DFT results

Compound, Symmetry, Functional, Result
monoclinic NaInAs, "C2/m, monoclinic", r2SCAN+rVV10, computed E_gap 0.55 eV
hexagonal Sc6GaBi2, "P-62m, hexagonal", DFT (r2SCAN), volume-specific absorption cross-section σ_abs/V of a small sphere in H₂O (400–700 nm) 15 μm²/μm³; volume-specific absorption cross-section σ_abs/V of a small sphere in H₂O (700–1350 nm) 4.7 μm²/μm³
cubic SmN, "Fm-3m, cubic", r2SCAN shifted to the HSE06 gap, 589 nm absorption coefficient due to k-conserving transitions 23 per μm; ideal solar conversion efficiency of a 0.5 micron thick PV cell without phonon-assisted absorption 18.1 %
tetragonal Zr4RhZn, "P4/mmm, tetragonal", DFT (r2SCAN), number of electrons outside the atoms per formula unit 0.30
monoclinic Ba5(AsO4)2(SO4)S, "Pm, monoclinic", DFT (r2SCAN), ⟨q_Bader⟩(Ba) 1.63 e; ⟨q_Bader⟩(As) 2.77 e; ⟨q_Bader⟩(S) 1.32 e; ⟨q_Bader⟩(O) -1.36 e
cubic Cs2CaMnF6, "Fm-3m, cubic", r2SCAN+U, 300 K effective density of valence-band states NV 1.7e+21 cm^-3; energy offset ΔE to the next same-spin valence band 0.00 eV; depth of the opposite-spin valence-band top below the VBM 2.71 eV
monoclinic La8CoRhAu2, "P2/m, monoclinic", DFT (r2SCAN), La 5d orbital occupancy per atom 2.2; normalized first moment of the occupied La 5d projected density of states about EF -1.43 eV; La 4f orbital occupancy per atom 0.2; normalized first moment of the occupied La 4f projected density of states about EF -1.58 eV; Co 3d orbital occupancy per atom 7.9; normalized first moment of the occupied Co 3d projected density of states about EF -1.81 eV
tetragonal Sr2Cu6Sb5, "I4/mmm, tetragonal", DFT (r2SCAN), DOS(EF) (with SOC) 0.22 per eV per atom